Crystal & Symmetry & Case & Method & Remark & Result \\
\hline
amorphous In-Ga-Zn oxide (In:Ga:Zn = 3:1:1) & - & O atom (bonded to 3 In; to 4 In without the defect; 1.47 Å from the defect) at an O vacancy (charge +2; the missing O was bonded to 4 In; nearest metals In at 2.2 Å, In at 2.5 Å, In at 2.6 Å, In at 2.7 Å and In at 3.1 Å) & r²SCAN & not checked against measurements; a learned potential made the glass; without the cell's charged background, about 0.2 eV higher per unit of positive charge; with the core hole its sign may differ & initial-state O 1s binding-energy shift (relative to its element's mean in the defect-free film) 0.57 eV; initial-state O 1s binding-energy shift (relative to the same atom without the defect) -0.31 eV \\
amorphous indium-zinc oxide (2:1 In:Zn) & - & In atom (neighbours O at 2.01, 2.07, 2.12, 2.17 and 2.40 Å; nearest metal In at 2.93 Å; 2.29 Å from the defect) at an O vacancy (charge +2; the missing O was bonded to 3 In; nearest metals In at 2.3 Å, In at 2.3 Å, In at 2.4 Å, Zn at 3.1 Å and In at 3.6 Å) & LAK ΔSCF on r²SCAN geometries & not checked against measurements; a learned potential made the glass; without the cell's charged background, about 0.2 eV higher per unit of positive charge & core-level In 3d binding-energy shift (relative to its element's mean in the defect-free film) 0.08 eV \\
fragmentation of surface-bound Mo(PF3)3 into surface-bound Mo(PF3)2 and PF3 on the silicon-terminated (10-11) face of MoSi2 in its hexagonal form & - & - & RPBE//rev-vdW-DF2 & this method puts whole depositions too far uphill & reaction energy (each species adsorbed separately) 0.30 eV \\
low-cristobalite SiO2(101) (single-silanol coverage: 4.9 nm⁻²) & - & band of the twist of NH2 bonded to N and Ru (mixed with the bend of NH bonded to N and Ru; rock of NH2 bonded to N and Ru; one mode per cell) at the reacting site after the step O-Ru(EtCp)* + N2H4 → O-Ru(NHNH2)* + EtCpH (earlier: Ru(EtCp)(dmpd) binds at O-H and loses dmpd as Hdmpd; dmpd = 2,4-dimethylpentadienyl), cell covering 1.6 square nanometres & rev-vdW-DF2 & such values missed their lab check in r2SCAN+rVV10; the product may have lower forms & harmonic wavenumber 1090 cm-1 \\
H2O(a) → OH(a) + H(a) on Ru(0001) precovered with 1.3 1,5-COD/nm² & - & 1.59 nm² cell, cod: 1,5-cyclooctadiene & RPBE//rev-vdW-DF2 & any barrier to entering the layer is left out & energy of the transition state relative to the gas-phase reactant 0.66 eV \\
GaAl3P4 & P-43m & interstitial Ru, an ordered alloy & r²SCAN with HSE06 band edges & a lower state may be missing; less sure for a partly filled d or f shell & transition level above valence band (+2/+1) 0.81 eV; transition level below conduction band (+2/+1) 1.50 eV; transition level above valence band (+1/0) 1.31 eV; transition level below conduction band (+1/0) 1.00 eV \\
m-HfO2 & - & Ti at the Hf position complexed with Mg at the Hf position, net spin moment: 0 μB for charge -2, 1 μB for charge -3 & HSE06 & the pair isn't bound at some charges; such values missed their lab check & relaxation energy (charge -2, from the geometry of charge -3) 1.05 eV; Huang Rhys factor (charge -2, from the geometry of charge -3) 18; effective phonon energy (charge -2, along the -2/-3 configuration coordinate) 52 meV; relaxation energy (charge -3, from the geometry of charge -2) 1.08 eV; Huang Rhys factor (charge -3, from the geometry of charge -2) 19; effective phonon energy (charge -3, along the -2/-3 configuration coordinate) 50 meV \\
rutile TiO2 & P42/mnm & Hg on Ti's site, net spin 0 μB at charge +2 and 1 μB at charge +1 & HSE06 + one-dimensional multiphonon theory & one charge is never the lowest (negative U); depends on the cell's size; the host also self-traps holes; other routes probably dominate; such values missed their lab check badly, and real capture can be far faster & direct multiphonon capture cross-section at 300 K (hole capture at charge +1) 8.3e-17 cm²; direct multiphonon capture cross-section at 150 K (hole capture at charge +1) 1.2e-16 cm²; direct multiphonon capture cross-section at 450 K (hole capture at charge +1) 6.3e-17 cm²; direct multiphonon capture coefficient at 300 K (hole capture at charge +1) 6e-10 cm³/s; activation energy of the capture cross-section near 300 K (hole capture at charge +1) -0.02 eV \\
Si-decorated bcc W Σ11(332)[1-10] symmetric tilt GB & - & solute in place of W, solute density per area 1.06 nm⁻² & r²SCAN + Landauer transport & this method missed its lab check on pure metals' clean boundaries; may not be converged & specific resistance added to the clean boundary's -0.26 fΩ m²; specific resistance 1.48 fΩ m²; mean electron reflection probability 55.5 %; Landauer conductance per area 0.3739 ×10¹⁵ S/m² \\
tetragonal CuAl2 & I4/mcm & vacancy-mediated Bi diffusion, occupying the Al lattice site, associated with a missing Al atom & optB86b-vdW on r²SCAN geometries & not checked against measurements; an upper bound; activation energies built on it missed their lab check & migration barrier (along [001]) 1.06 eV; upper bound on the migration barrier (within the (110) plane) 1.09 eV; upper bound on the migration barrier (in all three dimensions) 1.22 eV; top of the highest hop in which the guest moves (above the lowest guest-vacancy pair) 0.79 eV \\
cyclo[CH(SiH3)CHCHCHCH]* → cyclo[CH(SiH2)CHCHCHCH]* + H* on Si/Ti-terminated Ti5Si3(0001) & - & - & rev-vdW-DF2 & this method missed its lab check; the program warned about an electronic state; it probably has a faster way to split & activation barrier from the adsorbed reactant 0.36 eV; energy of the transition state relative to the gas-phase reactant -2.31 eV \\
gaseous ScCp2(SH) & - & name: bis(cyclopentadienyl)(sulfanyl)scandium & ωB97X-D3(BJ) & - & Hirshfeld charge on the Sc atom 0.40 e; Hirshfeld charge on each cyclopentadienyl ligand -0.05 e; Hirshfeld charge on the sulfanyl ligand -0.29 e \\
θ-Al2O3 & C2/m & Hf at the Al position complexed with Hf at the Al position, charge +1, spin 1/2, on the Al site with 6 O at a mean 1.93 Å and the Al site with 6 O at a mean 1.93 Å, about Cs symmetry, nucleus: O with 1 Al at 1.74 Å and 2 Hf at 2.07 Å, 2.07 Å from the atom with the most spin & r²SCAN on HSE06 geometries & in a test radical the isotropic part was over 25% off the all-electron value & isotropic ¹⁷O hyperfine coupling a -4.28 MHz; axial ¹⁷O hyperfine coupling b (A∥ = a + 2b) -8.28 MHz \\
tetragonal (P42/nmc) ZrO2 with La on 6.25% of the cation sites and Ta on 6.25% of the cation sites & - & clamped to the polar phase's (001) plane at 0% biaxial strain, in its own lowest orientation, one quasi-random Zr28La2Ta2O64 cell & HSE06 on r²SCAN+rVV10 geometries & not checked against measurements & highest filled level relative to the polar Pca21 film's (aligned at the anions) -0.16 eV; lowest empty level relative to the polar Pca21 film's (aligned at the anions) 0.15 eV \\
H interstitial near the interface of a-SiO2 and the (010) face of β-phase Ga2O3 & - & on the a-SiO2 side, 3.4 Å from interface 1, bonds: 1 O at charge +1, 1 Si at charge -1 & HISS & one site in one model; its depth differs with its charge; the same calculation in HSE06 missed its lab check & effective correlation energy U (charge 0) -3.13 eV \\
•C≡Si3 defect near the interface of SiO2 on polar-face 4H-SiC in model 4 & - & at a depth of 0.9 Å in 4H-SiC, measured from interface 2 between its C face (000-1) and SiO2 & HSE06 & one site in one model; this method failed its lab check & transition level above valence band of 4H-SiC (0/-1) 1.77 eV \\
zinc segregated at the Cu(111)∥C-terminated 3C-SiC(-1-1-1) coincidence interface & - & 0.72 nm² of interface per solute atom, surface cell ratio 13:9, relative rotation 13.9°, residual SiC strain -1.4% / -1.4% & PBEsol & the same calculation in r2SCAN missed its lab check; an idealized interface, with no sites tried inside the SiC & Rice-Wang change in the work of separation per solute atom (negative if embrittling) (solute on the Cu fracture surface) -0.18 eV \\
amorphous gallium-zinc oxide (1:1 Ga:Zn) & - & O atom (bonded to 2 Ga and 1 Zn; to 1 Ga and 2 Zn without the defect; 3.66 Å from the defect) at an O vacancy (charge +2; the missing O was bonded to 4 Zn; nearest metals Zn at 2.3 Å, Zn at 2.5 Å, Zn at 2.7 Å, Zn at 2.7 Å and Ga at 3.3 Å) & r²SCAN & such values missed their lab check; a learned potential made the glass & quadrupole coupling C_Q of ¹⁷O 3.92 MHz; field-gradient asymmetry η 0.35 \\
amorphous gallium-zinc oxide (1:2 Ga:Zn) & - & O atom (neighbours Ga at 1.96 Å (which has 4 O), Zn at 2.02 Å (4 O), Ga at 2.07 Å (4 O), Zn at 2.10 Å (4 O); 2.48 Å from the defect) at an O vacancy (charge +2; the missing O was bonded to 1 Ga and 3 Zn; nearest metals Ga at 2.1 Å, Zn at 2.3 Å, Zn at 2.4 Å, Zn at 2.5 Å and Zn at 3.2 Å) & r²SCAN with half a core hole & such values missed their lab check; a learned potential made the glass & shift of the onset of the O K-edge absorption (relative to the same atom without the defect) -0.09 eV; shift of the centroid of the O K-edge absorption (relative to the same atom without the defect) -0.29 eV \\
gaseous GaCl2(hmds)⁻ & - & doublet, anion of: (bis(trimethylsilyl)amido)dichlorogallium & ωB97X-D3(BJ) & - & Hirshfeld charge on the Ga atom 0.24 e; least positive Hirshfeld charge on one Cl atom -0.35 e; most positive Hirshfeld charge on one Cl atom -0.33 e; Hirshfeld charge on the bis(trimethylsilyl)amido ligand -0.57 e; Hirshfeld spin population on the Ga atom 0.65; lowest Hirshfeld spin population on one Cl atom 0.09 \\
gas-phase dissociative electron attachment e⁻ + Nb(O)Et3 → NbEt3⁻ (rearranged) + O & - & - & B2GP-PLYP-D3(BJ)//ωB97X-D3(BJ) & not checked against measurements & thermochemical threshold energy at 0 K 7.66 eV \\
hydroxylated rutile SnO2(110), with 4.7 terminal OH and 4.7 bridging OH per nm² & - & ordered monolayer of the aminosilane C22H49NSi (O-H* + R-SiMe2(NMe2) → O-SiMe2R* + HNMe2, R = octadecyl), 2-molecule cell, 3.11 molecules/nm² & rev-vdW-DF2 & this kind of calculation missed its lab check; sensitive to the slab's thickness & monolayer thickness (from the uncoated surface's top atom to the molecules', not counting H) 15.4 Å \\
Si dangling bond (backed by one Ge, one O and one Si) with Sb in place of the Si near the interface of HfO2/SiO2 on Si0.5Ge0.5(001) strained to Si & - & interface 1 (upper (001) face of Si0.5Ge0.5 under SiO2), 0.6 Å into Si0.5Ge0.5 & HSE06 & one site in one model; shallow levels aren't counted & stable charge across the gap of Si0.5Ge0.5 0.00 e \\
amorphous In-Ga-Zn oxide (In:Ga:Zn = 1:3:6) & - & O atom (neighbours Zn at 1.92 Å (which has 4 O), Zn at 1.94 Å (4 O), In at 2.02 Å (4 O)), defect-free, quenched sample 7, 1 eV broadening, energy scale calibrated to ZnO's measured peak & r²SCAN with half a core hole & not checked against measurements; a learned potential made the glass & peak cross-section of the O K-edge absorption (1st of 2 peaks) 0.98 Mb; peak cross-section of the O K-edge absorption (2nd of 2 peaks) 0.59 Mb \\